Calculated properties

Calculations on the pre-reaction complex of the gas-phase ligand exchange ZrCl<sub>4</sub> + Ga(CH<sub>3</sub>)<sub>3</sub> → Zr(CH<sub>3</sub>)Cl<sub>3</sub> + Ga(CH<sub>3</sub>)<sub>2</sub>Cl (singlet) with ωB97X-D3(BJ) yield a length of the Zr–Cl bond that is cleaved in the reaction of 2.53 Å, a Mayer bond order of the reaction's scissile Zr–Cl bond of 0.65, a length of the Ga–C bond that is cleaved in the reaction of 2.03 Å, a Mayer bond order of the reaction's scissile Ga–C bond of 0.81, a r_Zr–C (bond formed during the reaction) of 2.69 Å and a bond order (Mayer) of the Zr–C bond formed on going from reactants to products of 0.31. With ωB97X-D3(BJ), we obtain for gaseous ZrCl3(hmds)⁺ (doublet, cation of: (bis(trimethylsilyl)amido)trichlorozirconium) a central atom–ligand distance d(Zr–Cl) of 2.300 Å, a R_Zr–N of 2.155 Å, a smallest ∠(Cl–Zr–Cl) of 107 deg, a ∠(Cl–Zr–Cl)_max of 117 deg, a minimum bond angle θ(Cl–Zr–N) of 106 deg and a largest ∠Cl–Zr–N of 111 deg.